Simulation summary

compound; case; method; remark; core-level C 1s binding energy (from the vacuum level of the adsorbate-free surface, calibrated to one measured line) [eV]
α-cristobalite SiO2(101) with 4.9 single silanols per nm²; "C atom (in C4H10AlO4; bonded to 3 H and O) of the adsorbed product of the step O-AlMe(OiPr)* + O3 → O-Al(OiPr)(OOOMe)* (earlier: AlMe2(OiPr) monomer binds at O-H and loses Me as CH4), coverage 0.61 per nm²"; r2SCAN ΔSCF on r2SCAN+rVV10 geometries; "its lab check passed, but had no case like this; the product may have lower forms"; 292.63